Computed values

| compound | symmetry | case | method | remark | result |
|---|---|---|---|---|---|
| cubic barium cobalt germanide Ba3Co4Ge4 | I-43m | neutral cobalt self-interstitial (Co_i), 33-atom simulation cell | SOGGA | - | N(E) within ~0.4 eV of E_F 0.838 states/eV per atom |
| rhombohedral RhPt2Al4 intermetallic | R-3m | - | PET-OMat-S (machine-learned potential) | - | average volume per atom 15.4 Å^3/atom |
| tetragonal MgZnCdHgTe4 | I-4 | - | DFT-HSE06 | - | m_e* 0.11 m_e |
| tetragonal calcium nickel phosphide Ca2Ni3P4 | P-4m2 | neutral phosphorus vacancy (V_P) (3-fold site), 36-atom simulation cell | DFT-PBEsol | - | N(E) within ~0.4 eV of E_F 0.505 states/eV per atom |
| In3AlO6 | P-6m2 | - | DFT-HSE06 | - | unit-cell edge length a 3.408 Å; lattice constant c 12.08 Å; density ρ 6.389 g/cc; mean NN distance 2.018 Å; closest atom–atom distance 1.834 Å |
| tetragonal Rh4Cu intermetallic | I4/m | (110) face, film 4.2 angstroms in thickness | rev-vdW-DF2 | - | N(E) within ~0.2 eV of E_F 2.274 states/eV per atom |
| monoclinic thallium bismuth selenide Tl5BiSe4 | C2/m | (110) face, film 8.3 angstroms in thickness | DFT-PBEsol | - | specific surface energy 0.28 J/m^2 |
| sulphotsumoite (Bi3Te2S) | - | vanadium replacing bismuth (next to 3 S), 1-in-18 replacement | BEEF-vdW | doubtful: it includes the strain energy of another functional's geometry | substitution energy E_sub 0.05 eV |
| tetragonal copper gold oxide CuAuO2 | I4_122 | nickel replacing gold (Ni_Au), 1-in-8 replacement | MS-B86bl | - | N(E) within ~0.4 eV of E_F 0.476 states/eV per atom |
| tetragonal Ca3Cu2 intermetallic | P4/mbm | yttrium replacing calcium (Y_Ca) (6-fold site), 1-in-18 replacement | DFT-HSE06 | - | substitution energy E_sub -0.11 eV |
| Ti3InAl2 | P4/mmm | - | r2SCAN+D3(BJ)-ATM | - | average volume per atom 16.8 Å^3/atom |
| monoclinic PdGeBi | C2/m | - | DFT-r2SCAN | - | formation energy -0.17 eV/atom |
| trigonal TlMnAsI6 | P312 | (11-20) face, film 11.0 angstroms in thickness | DFT-r2SCAN | - | net magnetization 0.56 Bohr magnetons per atom |
| rhombohedral Zr6NO | R-3 | neutral oxygen vacancy (V_O), 32-atom host supercell, chemical potentials taken from the elemental phases | DFT-r2SCAN | - | E_form 6.15 eV |
| monoclinic cesium calcium manganese chloride CsCaMnCl6 | C2 | (100) face, film 13.8 angstroms in thickness | HSE12 | - | net magnetization 0.44 Bohr magnetons per atom |
| orthorhombic Ba3Al4 intermetallic | Immm | (010) face, film 12.7 angstroms in thickness | HISS | - | N(E) within ~0.2 eV of E_F 0.670 states/eV per atom |
| monoclinic Cu2Al2SeTe3 | C2 | - | PBEsol+D3(BJ) | doubtful: it includes the strain energy of another functional's geometry | formation energy -0.24 eV/atom |
| BaIrPdO6 | P312 | (11-20) surface, 10.5 Å film | BEEF-vdW | - | N(E) within ~0.2 eV of E_F 0.702 states/eV per atom; highest spin moment of any atom 0.001 Bohr magnetons |
| Sn2S3Se | Cm | As substituting for S (site 3 of 3), 8.33% As | rev-vdW-DF2 | doubtful | total spin moment m_s of the cell 0.222 Bohr magnetons; highest spin moment of any atom 0.038 Bohr magnetons |
| cubic LaAgInGa intermetallic | F-43m | (110) face, film 12.6 angstroms in thickness | HSE12+SOC | - | calculated band gap 0.00 eV |
| orthorhombic barium strontium magnesium arsenide BaSrMgAs2 | Cmc2_1 | (110) face, film 13.1 angstroms in thickness | DFT-HSE06 | - | electron affinity 1.75 eV |
| monoclinic Sr2Pd2In3 intermetallic | C2/m | - | PET-MAD-S 1.6 (machine-learned potential) | without LO-TO splitting | ω_max(Γ) 164 cm⁻¹ |
| tetragonal Ba2CaMg3 intermetallic | P4/mmm | - | DFT-r2SCAN | - | N(E) within ~0.4 eV of E_F 0.898 states/eV per atom |
| orthorhombic Ba2AgGa3 intermetallic | Fmmm | hafnium replacing barium (Hf_Ba) (next to 2 Ag and 10 Ga), 1-in-8 replacement | OFR2 | - | N(E) within ~0.4 eV of E_F 0.500 states/eV per atom |
| cubic Nb3Rh intermetallic | Fm-3m | (110) face, film 9.0 angstroms in thickness | BEEF-vdW | - | N(E) within ~0.2 eV of E_F 0.926 states/eV per atom |
| monoclinic Ca2Mg2Ag3Au5In4 | Cm | - | PET-OMat-S (machine-learned potential) | - | formation energy -0.43 eV/atom |
| monoclinic potassium copper niobium selenide KCu2NbSe4 | Pm | cadmium replacing copper (Cd_Cu) (site 2 of 2), 1-in-8 replacement | DFT-HSE06 | - | calculated largest gap near E_F 1.361 eV; calculated energy of the lowest unoccupied state relative to the highest occupied state 0.756 eV; total spin moment m_s of the cell 1 Bohr magnetons; highest spin moment of any atom 0.600 Bohr magnetons |
| rhombohedral ordered Mg0.4Cd0.6S | R3m | copper replacing magnesium (Cu_Mg) (site 1 of 2), 1-in-8 replacement | DD-RSH-CAM | doubtful | calculated largest gap near E_F 3.364 eV |
| beta-WP2 | - | - | MVS | - | N(E) within ~0.4 eV of E_F 0.164 states/eV per atom |
| Zr2Al3 | Fdd2 | (100) surface, 9.6 Å film | PET-OMat-S (machine-learned potential) | - | specific surface energy 1.71 J/m^2 |
| rhombohedral cesium scandium sulfide CsScS2 | R3m | - | HISS | - | calculated band gap 3.22 eV |
| Sr3FeCu2O9 | P-3 | - | PBEsol+DMFT | - | largest long-lived d-shell local moment in the paramagnetic state 3.002 Bohr magnetons; highest instantaneous on-site magnetic moment of the d electrons 3.255 Bohr magnetons |